Simulation summary

At the r2SCAN meta-GGA level, CdMg2O3 in P-3m1 shows a ρ_calc of 5.46 g cm⁻³ and a formation energy with respect to competing phases of 53 meV per atom.
According to r2SCAN meta-GGA, Ni3La3Sb4 in I-43d has a formation energy per atom of -0.91 eV per atom.
According to r2SCAN meta-GGA, Ga2GeSe in I-42d has a hydrogenic donor binding energy of 2.9 meV, a donor Bohr radius of 158.6 Å and an effective static dielectric constant seen by a point charge of 15.9.
At the r2SCAN+rVV10 level, a (110)-oriented CdMgPbO4 surface in Imma shows a semi-local DFT electron affinity (EA) of 5.01 eV and a semilocal ionisation potential IP = E_vac − E_V of 6.25 eV.
According to r2SCAN meta-GGA, In11Ni6Nd5 in Cmmm (remark: 4f moments left out) has a net magnetic moment μ of 0.00 μ_B/atom.
At the r2SCAN meta-GGA level, Pt2CoFe in P4/mmm shows a formation energy per atom of -0.29 eV per atom.
According to r2SCAN meta-GGA, Ni47Ge16Si in I4/mmm has a formation energy per atom of -0.24 eV per atom.
At the r2SCAN meta-GGA level, a (20-3)-oriented MnBa15O4F24 surface in Cm shows a γ_surf of 0.38 J m-2.
According to r2SCAN meta-GGA, a (10-17)-oriented Sc4SeS2 surface in R-3m (remark: on (10−17), with the saddle 0.35 eV below the gas) has a r2SCAN activation energy for NH3 dissociation from the gas phase of 0.00 eV.
According to r2SCAN meta-GGA, TaCu2LaBa2O8 in P4/mmm has a largest atomic magnetic moment of 0.51 μB, a volume magnetization μ_0M of 0.00 T and an energy gain of the FM state over the most stable alternative spin configuration of -74 meV per magnetic atom.
At the r2SCAN meta-GGA level, RuMn2Ge in I-4m2 shows a rigidity modulus of 74 GPa and a Young's modulus of 191 GPa.
At the the study of adsorption in HSE06 (starting from r2SCAN's structures) level, a (010)-oriented ZnTi2N surface in Cmcm shows an E_ads(H) from HSE06 of -0.69 eV, a ΔE_ads(OH) at the HSE06 level of -0.921 eV and a HSE06-calculated ΔE_H* − ΔE_OH* of 0.23 eV.